{"formula": "fcc Rh Σ11 (113)[1-10] symmetric tilt grain boundary containing Al solute", "case": "1 solute atom per 0.84 nm²", "xc": "RPBE", "remark": "the same calculation in r2SCAN missed its lab check", "lowest segregation energy, referenced to a substitutional site in bulk Rh (negative values favour segregation) [eV]": -0.10}
{"formula": "P at the coherent interface of Rh(111) with Ru(0001)", "case": "one solute atom per 0.75 nm², matched at 1:1 surface cells, rotated by 0°, Ru strained by -0.6% and -0.6%", "xc": "r²SCAN", "remark": "not checked against measurements; an idealized interface, with no sites tried inside the Ru", "lowest segregation energy, referenced to a substitutional site in bulk Rh (negative values favour segregation) [eV]": -0.02}